Q: What does r²SCAN give for NbGa3 (I4/mmm)?
A: The modulus of rigidity is 98 GPa and the Young modulus is 238 GPa.